Task: estimate the DFT (PBEsol) result for the band of the umbrella of SiH3 bonded to O (one mode per cell) at the reacting site after the step O-H* + SiH3(NiPr2) → O-SiH3* + HNiPr2 on α-cristobalite SiO2(101) with 4.9 single silanols per nm² (1.6 nm² cell) (remark: not checked against measurements; the product may have lower forms; rough, from few k-points).
Answer: absolute IR intensity A per cell (E ∥ surface, both directions summed) 29 km/mol

Q: What does harmonic transition-state theory on RPBE//rev-vdW-DF2 give for Ta(CH3O)2(NH)* dissociation into Ta(CH3O)2* + NH* on the nitrogen-terminated (10-11) surface of ε-TaN?
A: The log10 of the forward rate constant in s⁻¹ at 200 °C is 3.6, the log10 of the forward rate constant in s⁻¹ at 300 °C is 5.3, the log10 of the forward rate constant in s⁻¹ at 400 °C is 6.5 and the log10 of the reverse rate constant in s⁻¹ at 300 °C, per site at unit coverages is 7.2.

Q: What does ωB97M-V without VV10//ωB97X-D3(BJ) give for gaseous Mo(O)EtCl (name: chloro(ethyl)oxomolybdenum) (remark: not checked against measurements; a ground state's spin is unsure)?
A: The mean static electronic polarizability volume α′ is 12.2 Å³.

Q: What does ωB97M-V/SMD//B3LYP-D4 give for TS2 (Si–O hydrolysis by H2O, SiO2 model cluster Si(OSiH3)2(OH)-OSiH3, aqueous phase) (3 further explicit waters, in pure water, associative path; at this point: H transfer)?
A: The WBI(Si–O_leaving) is 0.54, the q_IAO(central Si) is 1.87 e and the net atomic charge of the leaving O from IAO population analysis is -1.01 e.

Q: What does r²SCAN+rVV10 give for initially bare Pd(110), after adsorbing 4.7 Cl per nm² (0.86 nm² cell) (remark: from a provisional projection; its electronic state is in doubt; r2SCAN+rVV10's magnetism here may be an artefact)?
A: The avg. ICOHP (Pd–Pd back bonds, intact), before modification, surface Pd binding 1 added Cl is -0.99 eV and the final-state average ICOHP of the unbroken back bonds to Pd of surface Pd atoms having 1 added Cl neighbours is -0.89 eV.

Task: estimate the LDA on r²SCAN+rVV10 geometries result for a freestanding (101)-oriented tetragonal ZrO2 (P42/nmc) thin film with a thickness of 5 cation layers (indexing cell 3.6 Å × 3.6 Å × 5.2 Å, H2O uptake of 4 per 45 Å² per side) (remark: not checked against measurements; sensitive to the arrangement of H).
Answer: absolute difference in E_vac between the top and bottom surfaces 0.00 eV

Task: estimate the r²SCAN + T-matrix and Boltzmann transport result for a Na-on-Ga substitution (Na_Ga) in beta-Ga2O3 (Ga_oct site, charge state -2, n_def = 1 × 10²⁰ cm⁻³, scattering by free carriers not included, isotropic average) (remark: this method missed its lab check on dopants that give free carriers; the defect's scattering is probably a little low).
Answer: lattice thermal conductivity κ_L at 300 K for a boundary mean free path of 20 nm 5.52 W m-1 K-1, lattice thermal conductivity κ_L at 300 K for a boundary mean free path of 100 nm 8.88 W m-1 K-1 and lattice thermal conductivity κ_L at 300 K for a boundary mean free path of 1000 nm 13.5 W m-1 K-1

Q: What does r²SCAN+rVV10 give for one He atom in amorphous SiO2 containing one OH for every six silicon atoms (simulated as Si36O75H6) (at the migration bottleneck of one model cell, inside a ring containing 7 Si and 7 O, centre 1.98 Å from the nearest atom of the guest-free glass, minimum guest–host distance 2.07 Å (He–H)) (remark: the glass is a bond-switching model)?
A: The hop length d over the migration barrier is 5.9 Å, the maximum displacement of any glass atom between the initial and final states of the hop is 0.1 Å, the single-jump E_a from the less stable side (coarser settings) is 0.29 eV and the hopping barrier for that one jump from its deeper minimum, using coarser settings is 0.32 eV.

Q: What does RPBE//rev-vdW-DF2 give for CH2CN adsorbed on the Al/Co-terminated CoAl(110) surface (remark: the same calculation in rev-vdW-DF2 missed its lab check)?
A: The formation energy w.r.t. CH4(g) + NH3(g) + H2(g) is 3.38 eV.

Task: estimate the r²SCAN on HSE06 geometries result for a Ge-on-Hf substitution (Ge_Hf) in HfZrO4 [Pc] (polar orthorhombic phase, Hf and Zr in alternate (001) planes, charge -1, spin 1/2, about C1 symmetry, nucleus: Ge with 3 O at 1.85 to 1.93 Å, part of the defect and with the most spin) (remark: this charge is never the stable one; the isotropic part lacks core polarization).
Answer: isotropic ⁷³Ge hyperfine constant -1081 MHz and ⁷³Ge axial hyperfine parameter b (defined by A∥ = a + 2b) -13.2 MHz

Q: What does ωB97X-D3(BJ) give for gaseous In(OiPr)2⁺ (singlet, cation of: diisopropoxoindium) (remark: the ion is at best metastable)?
A: The In(center)–O(ligand) distance is 1.902 Å and the angle between two In–O bonds is 175 °.

Task: estimate the PBEsol on HSE06 geometries result for C on Si's site in β-Si3N4 [P63/m] (charge -3, spin 1/2, about C1 symmetry, nucleus: Si with 4 N at 1.72 to 1.77 Å, 2.92 Å from the atom with the most spin) (remark: this charge is never the stable one; the isotropic part lacks core polarization).
Answer: ²⁹Si isotropic hf coupling (A_xx + A_yy + A_zz)/3 -26.8 MHz and anisotropic ²⁹Si hyperfine constant b (A∥ = a + 2b) -2.50 MHz

Q: What does r²SCAN+rVV10//rev-vdW-DF2 give for the dissociation of adsorbed NC(O)O into adsorbed NCO and O on Cu(111) (remark: not checked against measurements)?
A: The reaction energy relative to isolated adsorbed species, without coadsorbate interactions is -1.03 eV.

Q: What does B2GP-PLYP-D3(BJ)//ωB97X-D3(BJ) give for the gas-phase dissociative electron attachment e⁻ + IrCp(chd) → Ir(chd) + Cp⁻ (chd: 1,3-cyclohexadiene) (remark: not checked against measurements)?
A: The thermodynamic threshold (T = 0 K) is 3.87 eV.

Q: What does HSE06 + Boltzmann transport with a constant mean free path give for WCoB [Pnma] (r2SCAN cell and atomic positions, with c > a > b) (remark: not checked against measurements)?
A: The relative resistivity change in a transverse magnetic field (orbital effect, averaged over three axes, B times mean free path of 100 T nm) is 1.2 %, the relative resistivity change in a transverse magnetic field (orbital effect, averaged over three axes, B times mean free path of 1000 T nm) is 38 %, the longitudinal Lorentz-force magnetoresistance Δρ/ρ_0 (three-axis mean, B × mean free path = 100 T nm) is 0.33 % and the longitudinal Lorentz-force magnetoresistance Δρ/ρ_0 (three-axis mean, B × mean free path = 1000 T nm) is 7.7 %.

Task: estimate the RPBE on r²SCAN+rVV10 geometries result for 1T-PtS2 monolayer, free-standing, with adjacent upper-face and lower-face S vacancies at minimum separation and one Ta atom (remark: not checked against measurements; may not be converged; the empty opening is metastable; a lower state that displaces an atom of the sheet isn't counted).
Answer: activation energy for penetration of the sheet from its lowest-energy site 2.05 eV